Computed values

- K2As2SnS6 [P-3, trigonal]: DFT (PBEsol) lowest zone-center optical phonon frequency (negative if imaginary) 49.33 1/cm, ⟨ε_∞⟩ 6.305, directionally averaged long-wavelength refractive index 2.511
- Al2PAs [P213, cubic]: GFN1-xTB (tight binding) lowest zone-center optical phonon frequency (negative if imaginary) 73.71 1/cm